Calculated properties

## SrTiO$_3$ in its perovskite form, (111) film at +1% biaxial strain, space group Cc, pseudocubic axes a ≤ b ≤ c
r2SCAN+rVV10 results
remark: not checked against measurements; functionals disagree on how polar it is; omits the quantum motion that keeps real SrTiO3 non-polar
site-averaged Ti polar displacement δ$_a$: 0.065 Å
average polar shift of Ti in the b direction: 0.051 Å
average Ti polar off-centering along c: 0.055 Å